Formula, Symmetry, Theory, Extinction coefficient k of the film at 193 nm, Index of refraction of the film at 193 nm
HfTi2N4, No. 63, "r2SCAN, with independent particles", 1.85, 2.49
Sc4RhTe, Pnma, "r2SCAN+rVV10, with independent particles", 2.12, 1.41
monoclinic wolframite scandium niobate, -, "r2SCAN with the gap of HSE06, with independent particles", 1.22, 2.89
Th3OsSe2, No. 12, "r2SCAN, with independent particles", 2.51, 1.77